r2SCAN+D4 predicts that Ag3RbTe2 (space group P-3m1, #164) ((0001) biaxial strain, ε = +0.8%) has an elastic strain energy of 0.339 meV atom⁻¹ and an average of the two in-plane principal stresses (tension taken as positive) of 0.189 GPa.
PET-OMat-S+D3(BJ) (machine-learned potential) predicts that Sr4Te2BrCl3 (space group Cm) has a modulus of rigidity (Hill average) of 14.37 GPa, a Young's modulus (Voigt–Reuss–Hill average) of 37.79 GPa, a highest phonon frequency at q = 0 for the cell used in the calculation of 184.0 cm^-1, a mixing energy relative to Sr2TeBr2 and Sr2TeCl2 in the P-3m1 structure of 5.233 meV atom⁻¹, a Voigt-Reuss-Hill Poisson ratio ν_VRH of 0.315 and a polycrystalline longitudinal elastic wave velocity vl of 3.613 km s⁻¹.
hybrid DFT (HSE06) gives MnLaSi (space group P4/nmm, #129) (in the unit cell of LaMnGe) (remark: doubtful; without LO-TO splitting) an ω_max(Γ) of 242 cm^-1.
SOGGA predicts that ordered Mg0.5Hg0.5Te (space group Amm2, #38) has a cell volume per atom of 32.7 Å3/atom.
HSE12s gives TaZr2CN (space group C2, #5) (in the unit cell of Zr2VCN) a theoretical E_gap of 0.00 eV.
DFT (r2SCAN) predicts that ZrHfAsN (space group R3m, #160) has a density of states within about 0.4 eV of the Fermi energy of 0.114 states/eV per atom and a highest phonon frequency at q = 0 for the cell used in the calculation of 474.1 cm^-1.
hybrid DFT (HSE06) predicts that Al3CuRu2 (space group Amm2, #38) has a density of states within about 0.2 eV of the Fermi energy of 0.281 states/eV per atom, a modulus of rigidity (Hill average) of 92.53 GPa, a Young's modulus (Voigt–Reuss–Hill average) of 236.3 GPa, a Voigt-Reuss-Hill Poisson ratio ν_VRH of 0.277, a polycrystalline longitudinal elastic wave velocity vl of 6.485 km s⁻¹ and an aggregate shear-wave velocity VS of 3.602 km s⁻¹.
DFT-PBEsol predicts that orthorhombic barium disilicide (space group Pnma, #62) ((010) biaxial strain, ε = -0.8%) has a min. optical phonon freq. at Γ (imag. as negative) of 53.90 cm^-1.
DFT-PBEsol predicts that CdBeSe2 (space group Cm, #8) (pressure: 0.5 GPa) has a cell volume per atom of 21.6 Å3/atom.
DFT (LDA) gives TaRuPt4 (space group F-43m) (on the lattice of TaRuNi4) a theoretical E_gap of 0.00 eV.
DFT (LDA) predicts that Mg3BN3 (magnesium boron nitride) (space group P4/mmm, #123) ((001) biaxial strain, ε = +2%) has an elastic strain energy of 7.475 meV atom⁻¹ and an average of the two in-plane principal stresses (tension taken as positive) of 5.388 GPa.
hybrid DFT (HSE06) gives YTiB4 (space group P6/mmm) (on the lattice of YZrB4) a theoretical E_gap of 0.00 eV.
DFT-PBEsol predicts that In2LuRbI6 (space group R3, #146) has a cell volume per atom of 45.0 Å3/atom.
DFT (LDA) predicts that V4Co4SiGe3 (space group P-43m) has a theoretical lowest direct bandgap of 0.955 eV.
PET-OMat-S (machine-learned potential) predicts that YNi2SiAs (space group Fmm2) has a highest phonon frequency at q = 0 for the cell used in the calculation of 360.2 cm^-1.
DFT (r2SCAN) predicts that RbSiH2 (space group C2) has a cell volume per atom of 24.2 Å3/atom.